* Ir1 Se4 Ti1 in C2/m: r2SCAN+rVV10 interlayer d-spacing of the bulk 6.12 Å, closest atomic contact between neighboring layers 3.60 Å